Compound, Space group, Functional, Bulk modulus [GPa]
KGaBr4, R3c, r2SCAN+rVV10, 11
calcium vanadium oxide Ca4V2O9, "P-1, no. 2", r2SCAN+U, 64